At the scalar-relativistic r²SCAN level, the copper–lanthanum neutral-atom pair in isolation (energetically lowest electronic state obtained) shows an energy of the next electron configuration found above the lowest (0.3 Å apart) of 0.75 eV, an energy of the next electron configuration found above the lowest (0.35 Å apart) of 0.80 eV, an energy of the next electron configuration found above the lowest (0.4 Å apart) of 0.72 eV, an energy of the next electron configuration found above the lowest (0.5 Å apart) of 0.22 eV, an energy of the next electron configuration found above the lowest (0.7 Å apart) of 0.12 eV and an energy of the next electron configuration found above the lowest (0.8 Å apart) of 0.05 eV. According to scalar-relativistic r²SCAN, an isolated pair of neutral Pd and Ir atoms (lowest electronic state found) has an energy of the next electron configuration found above the lowest (1.2 Å apart) of 0.42 eV, an energy of the next electron configuration found above the lowest (1.3 Å apart) of 0.46 eV, an energy of the next electron configuration found above the lowest (1.4 Å apart) of 0.80 eV, an energy of the next electron configuration found above the lowest (1.6 Å apart) of 0.88 eV, an energy of the next electron configuration found above the lowest (1.8 Å apart) of 0.48 eV and an energy of the next electron configuration found above the lowest (2 Å apart) of 0.11 eV. At the scalar-relativistic r²SCAN level, the krypton–molybdenum neutral-atom pair in isolation (energetically lowest electronic state obtained) shows an energy of the next electron configuration found above the lowest (0.5 Å apart) of 0.37 eV, an energy of the next electron configuration found above the lowest (0.6 Å apart) of 0.85 eV, an energy of the next electron configuration found above the lowest (0.7 Å apart) of 0.83 eV, an energy of the next electron configuration found above the lowest (0.8 Å apart) of 0.29 eV, an energy of the next electron configuration found above the lowest (0.9 Å apart) of 0.21 eV and an energy of the next electron configuration found above the lowest (1 Å apart) of 0.68 eV. At the scalar-relativistic r²SCAN level, the bromine–technetium neutral-atom pair in isolation (energetically lowest electronic state obtained) shows an energy of the next electron configuration found above the lowest (0.3 Å apart) of 0.35 eV, an energy of the next electron configuration found above the lowest (0.5 Å apart) of 0.11 eV, an energy of the next electron configuration found above the lowest (0.6 Å apart) of 0.86 eV, an energy of the next electron configuration found above the lowest (0.7 Å apart) of 0.84 eV, an energy of the next electron configuration found above the lowest (0.8 Å apart) of 0.45 eV and an energy of the next electron configuration found above the lowest (0.9 Å apart) of 0.28 eV. At the scalar-relativistic r²SCAN level, the ruthenium–antimony neutral-atom pair in isolation (energetically lowest electronic state obtained) shows an energy of the next electron configuration found above the lowest (1.8 Å apart) of 0.25 eV and an energy of the next electron configuration found above the lowest (2 Å apart) of 0.20 eV. At the scalar-relativistic r²SCAN level, the helium–ruthenium neutral-atom pair in isolation (energetically lowest electronic state obtained) shows an energy of the next electron configuration found above the lowest (0.07 Å apart) of 0.38 eV, an energy of the next electron configuration found above the lowest (0.1 Å apart) of 0.09 eV, an energy of the next electron configuration found above the lowest (0.125 Å apart) of 0.02 eV, an energy of the next electron configuration found above the lowest (0.15 Å apart) of 0.04 eV, an energy of the next electron configuration found above the lowest (0.2 Å apart) of 0.03 eV and an energy of the next electron configuration found above the lowest (0.25 Å apart) of 0.35 eV. At the scalar-relativistic r²SCAN level, an isolated pair of neutral Li and Ta atoms (lowest electronic state found) shows an energy of the next electron configuration found above the lowest (0.4 Å apart) of 0.13 eV, an energy of the next electron configuration found above the lowest (0.45 Å apart) of 0.26 eV, an energy of the next electron configuration found above the lowest (0.5 Å apart) of 0.59 eV, an energy of the next electron configuration found above the lowest (1 Å apart) of 0.96 eV, an energy of the next electron configuration found above the lowest (1.1 Å apart) of 0.77 eV and an energy of the next electron configuration found above the lowest (1.2 Å apart) of 0.58 eV. According to scalar-relativistic r²SCAN, an isolated pair of neutral B and Ta atoms (lowest electronic state found) has an energy of the next electron configuration found above the lowest (0.45 Å apart) of 0.78 eV, an energy of the next electron configuration found above the lowest (0.5 Å apart) of 0.74 eV, an energy of the next electron configuration found above the lowest (0.6 Å apart) of 0.68 eV, an energy of the next electron configuration found above the lowest (0.7 Å apart) of 0.69 eV, an energy of the next electron configuration found above the lowest (0.8 Å apart) of 0.34 eV and an energy of the next electron configuration found above the lowest (1 Å apart) of 0.25 eV. According to scalar-relativistic r²SCAN, an isolated pair of neutral B and Te atoms (lowest electronic state found) has an energy of the next electron configuration found above the lowest (0.15 Å apart) of 0.13 eV, an energy of the next electron configuration found above the lowest (0.4 Å apart) of 0.78 eV, an energy of the next electron configuration found above the lowest (0.7 Å apart) of 0.28 eV, an energy of the next electron configuration found above the lowest (0.8 Å apart) of 0.27 eV and an energy of the next electron configuration found above the lowest (0.9 Å apart) of 0.65 eV. At the scalar-relativistic r²SCAN level, an isolated pair of neutral Br and W atoms (lowest electronic state found) shows an energy of the next electron configuration found above the lowest (1.8 Å apart) of 0.13 eV, an energy of the next electron configuration found above the lowest (2 Å apart) of 0.60 eV and an energy of the next electron configuration found above the lowest (2.2 Å apart) of 0.97 eV. According to scalar-relativistic r²SCAN, an isolated system of two neutral sulfur atoms (energetically lowest electronic state obtained) has an energy of the next electron configuration found above the lowest (0.15 Å apart) of 0.25 eV, an energy of the next electron configuration found above the lowest (0.4 Å apart) of 0.70 eV, an energy of the next electron configuration found above the lowest (0.5 Å apart) of 0.98 eV, an energy of the next electron configuration found above the lowest (0.6 Å apart) of 0.84 eV, an energy of the next electron configuration found above the lowest (0.7 Å apart) of 0.71 eV and an energy of the next electron configuration found above the lowest (0.8 Å apart) of 0.08 eV. According to scalar-relativistic r²SCAN, the nitrogen–bromine neutral-atom pair in isolation (energetically lowest electronic state obtained) has an energy of the next electron configuration found above the lowest (0.125 Å apart) of 0.49 eV, an energy of the next electron configuration found above the lowest (0.15 Å apart) of 0.17 eV, an energy of the next electron configuration found above the lowest (0.2 Å apart) of 0.27 eV, an energy of the next electron configuration found above the lowest (0.25 Å apart) of 0.51 eV, an energy of the next electron configuration found above the lowest (0.3 Å apart) of 0.18 eV and an energy of the next electron configuration found above the lowest (0.35 Å apart) of 0.46 eV. At the scalar-relativistic r²SCAN level, the vanadium–barium neutral-atom pair in isolation (energetically lowest electronic state obtained) shows an energy of the next electron configuration found above the lowest (1.8 Å apart) of 0.19 eV, an energy of the next electron configuration found above the lowest (2 Å apart) of 0.58 eV, an energy of the next electron configuration found above the lowest (2.2 Å apart) of 0.52 eV and an energy of the next electron configuration found above the lowest (2.4 Å apart) of 0.31 eV. At the scalar-relativistic r²SCAN level, the helium–cobalt neutral-atom pair in isolation (energetically lowest electronic state obtained) shows an energy of the next electron configuration found above the lowest (0.1 Å apart) of 0.69 eV, an energy of the next electron configuration found above the lowest (0.125 Å apart) of 0.20 eV, an energy of the next electron configuration found above the lowest (0.15 Å apart) of 0.20 eV, an energy of the next electron configuration found above the lowest (0.2 Å apart) of 0.70 eV, an energy of the next electron configuration found above the lowest (0.25 Å apart) of 1 eV and an energy of the next electron configuration found above the lowest (1.1 Å apart) of 0.77 eV. At the scalar-relativistic r²SCAN level, the strontium–lead neutral-atom pair in isolation (energetically lowest electronic state obtained) shows an energy of the next electron configuration found above the lowest (1.5 Å apart) of 0.86 eV, an energy of the next electron configuration found above the lowest (1.6 Å apart) of 0.75 eV, an energy of the next electron configuration found above the lowest (1.8 Å apart) of 0.52 eV, an energy of the next electron configuration found above the lowest (2 Å apart) of 0.20 eV, an energy of the next electron configuration found above the lowest (2.2 Å apart) of 0.26 eV and an energy of the next electron configuration found above the lowest (2.4 Å apart) of 0.02 eV. At the scalar-relativistic r²SCAN level, the krypton–zirconium neutral-atom pair in isolation (energetically lowest electronic state obtained) shows an energy of the next electron configuration found above the lowest (2.8 Å apart) of 0.21 eV and an energy of the next electron configuration found above the lowest (3 Å apart) of 0.17 eV. According to scalar-relativistic r²SCAN, an isolated pair of neutral Cd and Cs atoms (lowest electronic state found) has an energy of the next electron configuration found above the lowest (1 Å apart) of 0.45 eV, an energy of the next electron configuration found above the lowest (1.1 Å apart) of 0.81 eV, an energy of the next electron configuration found above the lowest (1.3 Å apart) of 0.96 eV, an energy of the next electron configuration found above the lowest (1.4 Å apart) of 0.88 eV, an energy of the next electron configuration found above the lowest (1.5 Å apart) of 0.85 eV and an energy of the next electron configuration found above the lowest (1.6 Å apart) of 0.88 eV. According to scalar-relativistic r²SCAN, an isolated system of two neutral titanium atoms (energetically lowest electronic state obtained) has an energy of the next electron configuration found above the lowest (1 Å apart) of 0.60 eV, an energy of the next electron configuration found above the lowest (1.1 Å apart) of 0.57 eV, an energy of the next electron configuration found above the lowest (1.2 Å apart) of 0.52 eV, an energy of the next electron configuration found above the lowest (1.3 Å apart) of 0.48 eV, an energy of the next electron configuration found above the lowest (1.4 Å apart) of 0.47 eV and an energy of the next electron configuration found above the lowest (1.5 Å apart) of 0.22 eV. According to scalar-relativistic r²SCAN, the potassium–niobium neutral-atom pair in isolation (energetically lowest electronic state obtained) has an energy of the next electron configuration found above the lowest (0.6 Å apart) of 0.11 eV, an energy of the next electron configuration found above the lowest (0.7 Å apart) of 0.90 eV, an energy of the next electron configuration found above the lowest (0.8 Å apart) of 0.30 eV, an energy of the next electron configuration found above the lowest (1 Å apart) of 0.60 eV, an energy of the next electron configuration found above the lowest (1.1 Å apart) of 0.60 eV and an energy of the next electron configuration found above the lowest (1.2 Å apart) of 0.60 eV. According to scalar-relativistic r²SCAN, an isolated pair of neutral S and I atoms (lowest electronic state found) has an energy of the next electron configuration found above the lowest (0.8 Å apart) of 0.43 eV, an energy of the next electron configuration found above the lowest (0.9 Å apart) of 0.45 eV and an energy of the next electron configuration found above the lowest (1 Å apart) of 0.86 eV. According to scalar-relativistic r²SCAN, an isolated pair of neutral P and As atoms (lowest electronic state found) has an energy of the next electron configuration found above the lowest (0.3 Å apart) of 0.56 eV, an energy of the next electron configuration found above the lowest (0.35 Å apart) of 0.13 eV, an energy of the next electron configuration found above the lowest (0.5 Å apart) of 0.74 eV, an energy of the next electron configuration found above the lowest (0.6 Å apart) of 0.07 eV and an energy of the next electron configuration found above the lowest (0.7 Å apart) of 0.81 eV. At the scalar-relativistic r²SCAN level, the germanium–thallium neutral-atom pair in isolation (energetically lowest electronic state obtained) shows an energy of the next electron configuration found above the lowest (2.2 Å apart) of 0.56 eV and an energy of the next electron configuration found above the lowest (2.4 Å apart) of 0.96 eV. According to scalar-relativistic r²SCAN, the indium–tin neutral-atom pair in isolation (energetically lowest electronic state obtained) has an energy of the next electron configuration found above the lowest (2.4 Å apart) of 0.63 eV. According to scalar-relativistic r²SCAN, the krypton–ruthenium neutral-atom pair in isolation (energetically lowest electronic state obtained) (remark: the basis may hold a barely bound electron too tightly) has an energy of the next electron configuration found above the lowest (0.35 Å apart) of 0.76 eV. According to scalar-relativistic r²SCAN, the germanium–indium neutral-atom pair in isolation (energetically lowest electronic state obtained) has an energy of the next electron configuration found above the lowest (2.2 Å apart) of 0.55 eV and an energy of the next electron configuration found above the lowest (2.4 Å apart) of 0.94 eV. According to scalar-relativistic r²SCAN, the cadmium–lutetium neutral-atom pair in isolation (energetically lowest electronic state obtained) has an energy of the next electron configuration found above the lowest (1.6 Å apart) of 0.54 eV, an energy of the next electron configuration found above the lowest (1.8 Å apart) of 0.38 eV, an energy of the next electron configuration found above the lowest (2 Å apart) of 0.11 eV, an energy of the next electron configuration found above the lowest (2.2 Å apart) of 0.13 eV, an energy of the next electron configuration found above the lowest (2.4 Å apart) of 0.37 eV and an energy of the next electron configuration found above the lowest (2.6 Å apart) of 0.53 eV. According to scalar-relativistic r²SCAN, the germanium–rubidium neutral-atom pair in isolation (energetically lowest electronic state obtained) has an energy of the next electron configuration found above the lowest (0.8 Å apart) of 0.36 eV, an energy of the next electron configuration found above the lowest (0.9 Å apart) of 0.82 eV, an energy of the next electron configuration found above the lowest (2 Å apart) of 0.63 eV, an energy of the next electron configuration found above the lowest (2.2 Å apart) of 0.01 eV and an energy of the next electron configuration found above the lowest (2.4 Å apart) of 0.58 eV. According to scalar-relativistic r²SCAN, the sodium–rubidium neutral-atom pair in isolation (energetically lowest electronic state obtained) has an energy of the next electron configuration found above the lowest (3 Å apart) of 0.83 eV. At the scalar-relativistic r²SCAN level, the magnesium–xenon neutral-atom pair in isolation (energetically lowest electronic state obtained) shows an energy of the next electron configuration found above the lowest (0.9 Å apart) of 0.24 eV, an energy of the next electron configuration found above the lowest (1 Å apart) of 0.35 eV, an energy of the next electron configuration found above the lowest (1.1 Å apart) of 0.52 eV, an energy of the next electron configuration found above the lowest (1.2 Å apart) of 0.71 eV and an energy of the next electron configuration found above the lowest (1.3 Å apart) of 0.88 eV. According to scalar-relativistic r²SCAN, the cesium–lanthanum neutral-atom pair in isolation (energetically lowest electronic state obtained) has an energy of the next electron configuration found above the lowest (2.8 Å apart) of 0.01 eV, an energy of the next electron configuration found above the lowest (3 Å apart) of 0.01 eV and an energy of the next electron configuration found above the lowest (3.25 Å apart) of 0.06 eV. At the scalar-relativistic r²SCAN level, an isolated pair of neutral N and Ag atoms (lowest electronic state found) shows an energy of the next electron configuration found above the lowest (0.5 Å apart) of 0.91 eV, an energy of the next electron configuration found above the lowest (0.9 Å apart) of 0.98 eV, an energy of the next electron configuration found above the lowest (1 Å apart) of 0.96 eV, an energy of the next electron configuration found above the lowest (1.1 Å apart) of 0.82 eV, an energy of the next electron configuration found above the lowest (1.2 Å apart) of 0.77 eV and an energy of the next electron configuration found above the lowest (1.3 Å apart) of 0.81 eV. At the scalar-relativistic r²SCAN level, the boron–osmium neutral-atom pair in isolation (energetically lowest electronic state obtained) shows an energy of the next electron configuration found above the lowest (1.5 Å apart) of 0.09 eV.